{"compound": "orthorhombic YSc2O4", "space_group": "No. 63", "method": "Meep, on r2SCAN", "wire grid polarizer contrast ratio at 365 nm [dB]": 0.8, "wire grid polarizer transmission (365 nm) [%]": 91}